Calculated properties

An ordered monolayer of the amine C6H7N (R-NH2 → RNH2*, R = phenyl) on bare θ-TaN(0001), ending in Ta (3.84 molecules per nm², 2 per cell) was studied in r2SCAN+rVV10 on rev-vdW-DF2 geometries (remark: this kind of calculation missed its lab check; such changes were mostly too negative; a ring has leant over, and binds through its carbons), where its change in work function on coating equals -2.53 eV.
The reaction Zn-O-H* + ZrCl4 → Zn-O-ZrCl3* + HCl (next cycle's ligand exchange; following O-H* + ZnMe2 → O-ZnMe* + CH4 and then O-ZnMe* + H2O → O-Zn(OH)* + CH4; the grafted Zn is bonded to one O and one OH of the surface) on hydroxylated α-cristobalite SiO₂(101) (single silanols, 4.9 OH/nm²) (cell area 1.63 nm²) was studied in HSE06-D3(BJ)//r2SCAN+rVV10 (remark: r2SCAN+rVV10 missed its lab check on barriers), where its activation barrier (from the adsorbed state) equals 1.19 eV, its transition-state energy (relative to the separated reactants) equals -0.72 eV, its reverse barrier (from the adsorbed products) equals 0.28 eV and its overall barrier (largest rise from any state to a later one, desorption included) equals 1.35 eV.